| crystal | system | method | force pulling the WCl2 back (at 17.2 fs) [eV/Å] | force pulling the WCl2 back (at 36.1 fs) [eV/Å] | force pulling the WCl2 back (at 60.17 fs) [eV/Å] | force pulling the WCl2 back (at 84.88 fs) [eV/Å] | force pulling the WCl2 back (at 114.19 fs) [eV/Å] | force pulling the WCl2 back (at 154.38 fs) [eV/Å] |
|---|---|---|---|---|---|---|---|---|
| initially clean W(110) surface with Cl at a coverage of 7.1 × 10¹⁴ cm⁻² | recoil ejection of WCl2 from the surface, kick along the outward normal to the group WCl2 as a whole with ligands that it shared with its neighbours, which has 10 W-W and 4 Cl-W bonds to the surface and whose W lies 1.93 Å below the highest atom, 0.85 nm² cell at 0 K, one trajectory after a recoil of 11.87 eV | r²SCAN molecular dynamics | 4.40 | 4.58 | 3.28 | 2.96 | 3.04 | 2.04 |